{"compound": "polar orthorhombic (Pca21) ZrO2 with Si on 3.12% of the cation sites and Ti on 3.12% of the cation sites", "system": "stress-free, one quasi-random Zr30SiTiO64 cell", "method": "PBEsol", "remark": "not checked against measurements; the polar phase is strongly distorted", "bulk modulus K (VRH) [GPa]": 195, "Hill-averaged shear modulus [GPa]": 79}
{"compound": "La/W co-substituted Pca2₁ HfO2 (La on 6.25% of cation sites, W on 3.12% of cation sites)", "system": "stress-free, Hf29La2WO64 SQS supercell, one configuration", "method": "HSE06", "remark": "not checked against measurements", "bulk modulus K (VRH) [GPa]": 185, "Hill-averaged shear modulus [GPa]": 102}
{"compound": "tetragonal P42/nmc ZrO2 co-doped with Y on 3.12% of cation sites and H on 1.56% of anion sites", "system": "stress-free, Zr31YO63H SQS supercell, one configuration", "method": "r2SCAN+rVV10", "remark": "not checked against measurements", "bulk modulus K (VRH) [GPa]": 191, "Hill-averaged shear modulus [GPa]": 77}
{"compound": "Si/Sn co-substituted Pca2₁ HfO2 (Si on 6.25% of cation sites, Sn on 6.25% of cation sites)", "system": "stress-free, Hf28Si2Sn2O64 SQS supercell, one configuration", "method": "r2SCAN", "remark": "not checked against measurements; the polar phase is strongly distorted; uncertain, as one strain is very soft", "bulk modulus K (VRH) [GPa]": 147, "Hill-averaged shear modulus [GPa]": 63}
{"compound": "polar orthorhombic (Pca21) ZrO2 with S on 1.56% of the anion sites", "system": "stress-free, Zr32O63S cell", "method": "PBEsol", "remark": "not checked against measurements", "bulk modulus K (VRH) [GPa]": 202, "Hill-averaged shear modulus [GPa]": 100}
{"compound": "barium and molybdenum co-doped HfO2, monoclinic P21/c polymorph, 3.12% and 3.12% of cation sites respectively", "system": "stress-free, Hf30BaMoO64 SQS supercell, one configuration", "method": "r2SCAN+rVV10", "remark": "not checked against measurements", "bulk modulus K (VRH) [GPa]": 167, "Hill-averaged shear modulus [GPa]": 97}
{"compound": "polar orthorhombic (Pca21) HfO2 with Mg on 6.25% of the cation sites and Mo on 6.25% of the cation sites", "system": "stress-free, one quasi-random Hf28Mg2Mo2O64 cell", "method": "HSE06", "remark": "not checked against measurements", "bulk modulus K (VRH) [GPa]": 168, "Hill-averaged shear modulus [GPa]": 100}
{"compound": "Mg/Mo co-substituted Pca2₁ ZrO2 (Mg on 6.25% of cation sites, Mo on 6.25% of cation sites)", "system": "stress-free, Zr28Mg2Mo2O64 SQS supercell, one configuration", "method": "r2SCAN", "remark": "not checked against measurements", "bulk modulus K (VRH) [GPa]": 157, "Hill-averaged shear modulus [GPa]": 91}
{"compound": "monoclinic (P21/c) HfO2 with S on 1.56% of the anion sites", "system": "stress-free, Hf32O63S cell", "method": "r2SCAN+rVV10", "remark": "not checked against measurements", "bulk modulus K (VRH) [GPa]": 187, "Hill-averaged shear modulus [GPa]": 105}
{"compound": "polar orthorhombic (Pca21) Hf0.5Zr0.5O2 with Ho on 12.5% of the cation sites and compensating vacancies on 3.12% of the O sites", "system": "stress-free, one quasi-random Hf14Zr14Ho4O62 cell", "method": "r2SCAN+rVV10", "remark": "not checked against measurements", "bulk modulus K (VRH) [GPa]": 211, "Hill-averaged shear modulus [GPa]": 91}
{"compound": "tetragonal HfO2 (P42/nmc) whose cation sites are 12.5% Y and 6.25% Ge and whose O sites are 3.12% vacant for charge compensation", "system": "stress-free, Hf26Y4Ge2O62 SQS supercell, one configuration", "method": "r2SCAN+rVV10", "remark": "not checked against measurements; the tetragonal cell is distorted, and is tetragonal only on average", "bulk modulus K (VRH) [GPa]": 194, "Hill-averaged shear modulus [GPa]": 45}
{"compound": "P21/c-phase ZrO2 with 3.12% of cation sites Y, 3.12% of cation sites Gd and 1.56% of O sites vacant to compensate charge", "system": "stress-free, Zr30YGdO63 SQS supercell, one configuration", "method": "r2SCAN+rVV10", "remark": "not checked against measurements", "bulk modulus K (VRH) [GPa]": 178, "Hill-averaged shear modulus [GPa]": 87}
{"compound": "Ca/Mo co-doped tetragonal HfO2 (P42/nmc) with 3.12% Ca and 3.12% Mo on the cation sites", "system": "stress-free, Hf30CaMoO64 SQS supercell, one configuration", "method": "r2SCAN+rVV10", "remark": "not checked against measurements", "bulk modulus K (VRH) [GPa]": 164, "Hill-averaged shear modulus [GPa]": 41}
{"compound": "tetragonal P42/nmc phase of Hf0.5Zr0.5O2 with Ca on 3.12% of the cation sublattice, 1.56% of O sites vacant for charge compensation and a further 1.56% vacant without compensation", "system": "stress-free, Zr16Hf15CaO62 SQS supercell, one configuration", "method": "r2SCAN+rVV10", "remark": "not checked against measurements", "bulk modulus K (VRH) [GPa]": 187, "Hill-averaged shear modulus [GPa]": 65}
{"compound": "La/Mo co-substituted Pca2₁ HfO2 (La on 12.5% of cation sites, Mo on 6.25% of cation sites)", "system": "stress-free, Hf26La4Mo2O64 SQS supercell, one configuration", "method": "PBEsol", "remark": "not checked against measurements; uncertain, as one strain is very soft", "bulk modulus K (VRH) [GPa]": 175, "Hill-averaged shear modulus [GPa]": 82}
{"compound": "Ge-doped monoclinic Hf0.75Zr0.25O2 (P21/c) with 6.25% of cation sites substituted", "system": "stress-free, Hf23Zr7Ge2O64 SQS supercell, one configuration", "method": "r2SCAN+rVV10", "remark": "not checked against measurements", "bulk modulus K (VRH) [GPa]": 216, "Hill-averaged shear modulus [GPa]": 94}
{"compound": "monoclinic (P21/c) HfO2 with N on 1.56% of the anion sites and H on 1.56% of the anion sites", "system": "stress-free, Hf32O62NH cell", "method": "r2SCAN+rVV10", "remark": "not checked against measurements", "bulk modulus K (VRH) [GPa]": 203, "Hill-averaged shear modulus [GPa]": 104}